DFT results

r²SCAN predicts that Ni16Mn6P7 [Fm-3m] has an Im ε_inter at ħω = 0.5 eV of 72, an Im ε_inter at ħω = 0.75 eV of 60, an Im ε_inter at ħω = 1 eV of 48, an Im ε_inter at ħω = 1.25 eV of 36, an Im ε_inter at ħω = 1.5 eV of 30 and an Im ε_inter at ħω = 2 eV of 21. r²SCAN+rVV10 gives Pb2As2Po5 [P-3m1] an Im ε_inter at ħω = 3 eV of 6.7 and an Im ε_inter at ħω = 5 eV of 1.7. r²SCAN predicts that PdRhRuTa [Pmmm] has an Im ε_inter at ħω = 3 eV of 30 and an Im ε_inter at ħω = 5 eV of 10. r²SCAN predicts that AuPd4Ba2Sb3 [P-4m2] has an Im ε_inter at ħω = 3 eV of 8.0 and an Im ε_inter at ħω = 5 eV of 6.7.